Computed values

* Gd1 O9 Ta3(10-2) surface (P2_1/m, No. 11), outermost layer 2 O, subsurface 2 O and O, from the bulk band edges: DFT-r2SCAN VBM depth below vacuum 7.88 eV